crystal & case & theory & remark & result \\
\hline
α-cristobalite SiO2(101) with 4.9 Cl per nm² & reaction SiMe3(NMe2) → SiMe3* + NMe2* (opening one of the surface's Si-O bonds; SiMe3(NMe2) = (dimethylamino)trimethylsilane), 1.63 nm² cell & HSE06-D3(BJ)//r2SCAN+rVV10 & r2SCAN+rVV10 missed its lab check on barriers & activation barrier from the adsorbed state 2.88 eV; saddle-point energy relative to the isolated reactants 2.39 eV \\
Si(111) whose top-layer Si atoms each carry one F & etch step (*Si)3Si• + IF5(g) → (*Si)3SiF + IF4(g) (the dangling bond taking F from IF5), 1.15 nm² slab cell & HSE06-D3(BJ)//r2SCAN+rVV10 with a ωB97M-V cluster correction & r2SCAN+rVV10 missed its lab check on barriers; semilocal DFT tends to lower or remove radicals' barriers & activation energy from the adsorbed state 0.39 eV; ΔE$_{TS}$ (relative to the separated reactants) 0.03 eV; reverse activation energy from the adsorbed products 1.95 eV; effective barrier including desorption, defined as the largest rise from any state to a later state 0.39 eV \\